First-principles data

| Compound | System | Functional | Remark | Length of the new O-Si bond in the product [Å] |
|---|---|---|---|---|
| amorphous SiO2 with 4.1 OH per nm² | reaction C6H6O3P* + H* → PhPO3H2 at a full inhibitor layer of phenylphosphonic acid (bound by PhPO3H2 + OH* → PC6H6O3* + H2O; 3.4 per nm²), 1.45 nm² cell | r²SCAN+rVV10 | one patch of a glass that a learned potential made; the slab has a lower form | 1.68 |